| formula | case | functional | remark | E_seg relative to a substitutional site in bulk Ir (negative if bound) [eV] |
|---|---|---|---|---|
| Ir (fcc) sigma-7 (321)[-111] symmetric tilt grain boundary with Si solute | substitutional at an Ir site 0.5 Å from the GB plane, one solute per 0.83 nm² | r2SCAN | this method missed its lab check | -0.91 |